Simulation summary

Pb2Ge2STe3 (R3m)
functional: HSE06
calculated E_gap: 1.0 eV

Ca-Y-Pt compound CaYPt2 (P4/mmm), uniaxially strained by +0.75% along [001]
functional: HSE06
calculated E_gap: 0.0 eV

Rb2Cu2SSe (Amm2)
functional: HISS+SOC
calculated E_gap: 3.0 eV

magnesium cadmium zinc oxide MgCdZn2O4 (P-42m)
functional: HSE06
calculated E_gap: 2.4 eV

Ag-Zn-Al compound AgZn4Al2 (C2/m)
functional: r2SCAN
calculated E_gap: 0.0 eV

molybdenum tungsten germanide MoWGe4 (Cmmm), at a pressure of 9 GPa
functional: SCAN+rVV10
calculated E_gap: 0.0 eV

Mg-Cd compound Mg3Cd (Fm-3m), keeping the Mg3Nd lattice
functional: HSE06
calculated E_gap: 0.0 eV

gold copper gallium oxide AuCuGa2O4 (P-6m2), at a pressure of 8 GPa
functional: PBEsol
calculated E_gap: 0.3 eV

Pb4SnSTe4 (R-3m), (10-10) in-plane biaxial strain of +1%
functional: HSE06
calculated E_gap: 0.6 eV

strontium calcium fluoride Sr2CaF6 (Immm)
functional: r²SCAN50
calculated E_gap: 12.8 eV

SnSi7 (Pmm2)
functional: B1WC
calculated E_gap: 1.0 eV

Mg2Zn2SeTe3 (Cm), on the lattice of Mg2Zn2STe3
functional: HSE06
calculated E_gap: 2.3 eV

Ni-Cu-Ag compound NiCu3Ag2 (P-3m1)
functional: r2SCAN
calculated E_gap: 0.0 eV

InSbO3 (R3m)
functional: M06-HF
calculated E_gap: 11.0 eV

Nb3MoRu2 (Cmmm), -0.75% biaxial strain in the (001) plane
functional: LAK
calculated E_gap: 0.0 eV

NaBaAgSnSe4 (I-4)
functional: HISS
calculated E_gap: 2.2 eV

vanadium iron cobalt silicide VFeCoSi (F-43m)
functional: vdW-DF-cx
calculated E_gap: 0.0 eV

HfPtPdCu (I-4m2), +0.8% biaxial strain in the (001) plane
functional: rMS-RPBEl
calculated E_gap: 0.0 eV

SbNTe (P21/c)
functional: HLE17
calculated E_gap: 1.1 eV

Ba-Ca-Zn-Cd compound Ba2Ca8ZnCd (I4/mmm)
functional: SOGGA
calculated E_gap: 0.0 eV

Sr2GeO4 (strontium orthogermanate) (P21/m), at a pressure of 4 GPa
functional: TASK
calculated E_gap: 6.1 eV

Li2InBiCl6 (R-3)
functional: HSE06
calculated E_gap: 3.6 eV

AuSbS2 (Pnma)
functional: DSH
calculated E_gap: 1.4 eV

W-Cu-Ni compound WCu2Ni (Pmmm)
functional: HSEsol+SOC
calculated E_gap: 0.0 eV